| formula | symmetry | functional | lowest ω_opt(Γ) (< 0 if imaginary) [cm^-1] |
|---|---|---|---|
| GaBP2 | P3m1 | PET-MAD-S 1.6 (machine-learned potential) | 134.2 |